Simulation summary

r²SCAN predicts that LiO2 (Pbca, #61) has an E_f of -0.93 eV per atom.
r²SCAN+rVV10 predicts that BaAg2GaSe4 (I222, #23) has an E_f of -0.91 eV per atom.
r²SCAN+rVV10 predicts that CsLiNbCl6 (P-31c, #163) has an E_f of -1.88 eV per atom.
r²SCAN gives KCu2(SeO4)2(OH)2 (C2/m, #12) an E_f of -0.88 eV per atom.
r²SCAN gives MgGa3 (Pm-3m, #221) an E_f of -0.04 eV per atom.
r²SCAN predicts that RaZr2F10 (C2/c, #15) has an E_f of -4.10 eV per atom.
In experiments on H4N2SO2 (Fdd2), the formation enthalpy is -129.3 kcal/mol (298 K). r²SCAN+rVV10 predicts that H4N2SO2 (Fdd2, #43) has an E_f of -0.63 eV per atom.
r²SCAN+rVV10 gives K3NpS4 (P2/c, #13) an E_f of -1.56 eV per atom.
r²SCAN gives Sc3AlB4 (Pmmm) an E_f of -0.76 eV per atom.
r²SCAN+rVV10 gives PuO2(SeO3) (P21/m, #11) an E_f of -1.96 eV per atom.
r²SCAN gives Hf3AsP2 (P63/mmc, #194) an E_f of -1.33 eV per atom.
r²SCAN+rVV10 predicts that Cs3Pu3SnS8 (R-3m) has an E_f of -1.66 eV per atom.
r²SCAN+rVV10 predicts that Cs2SnP2Se6 (P21/c) has an E_f of -0.72 eV per atom.
r²SCAN+U gives Na2PbUCl8 (P2/m, #10) an E_f of -1.88 eV per atom.
r²SCAN gives Mg4PtSn3 (P4/mmm, #123) an E_f of -0.28 eV per atom.
r²SCAN gives TiIr6Zn5 (Immm, #71) an E_f of -0.41 eV per atom.
r²SCAN+U gives InTiMoO6 (P42nm, #102) an E_f of -2.38 eV per atom.
r²SCAN predicts that Sr3Ag4Au2 (C2/m, #12) has an E_f of -0.47 eV per atom.
r²SCAN+rVV10 gives Ra3PbSe4 (Cmmm, #65) an E_f of -1.82 eV per atom.
r²SCAN predicts that Ca3Y2TaN6 (C2/m, #12) has an E_f of -1.47 eV per atom.
r²SCAN predicts that K3Y2BiO6 (C2/m, #12) has an E_f of -2.48 eV per atom.
r²SCAN+rVV10 gives SnCl4·2H2O (Pbcn, #60) an E_f of -1.17 eV per atom.
r²SCAN+U+rVV10 gives NH4Fe(SO4)2·2H2O (P1, #1) an E_f of -1.24 eV per atom.
r²SCAN gives LaPt2Al9 (I41/amd) an E_f of -0.62 eV per atom.